Computed values

| Compound | Space group | Case | Method | Remark | Result |
|---|---|---|---|---|---|
| substitutional defect Bi_Sn in an unsupported 1T-SnS2 sheet one monolayer thick | - | - | HSE06 hybrid DFT | - | highest stable charge 1 e; lowest stable charge -1 e |
| the gas-phase dissociative electron attachment e⁻ + CH2ClI → CH2Cl⁻ + I | - | - | CCSD(T)//ωB97X-D3(BJ) | not checked against measurements | thermochemical threshold energy at 0 K 1.40 eV |
| CLa3Tl | Pm-3m | structure optimized with r2SCAN | LAK + Boltzmann transport with a constant mean free path | the same calculation in r2SCAN missed its lab check | ordinary weak-field Hall coefficient at 295 K (negative if electron-like) 7.42 ×10⁻¹⁰ m³/C |
| Be/Si co-substituted wurtzite GaN with cation-site fractions of 16.7% Be and 16.7% Si | - | zero pressure, one Ga32Be8Si8N48 SQS | HSE06 hybrid DFT | the same calculation in r2SCAN+rVV10 missed its lab check | optical permittivity perpendicular to c 4.83; optical permittivity along c 4.98 |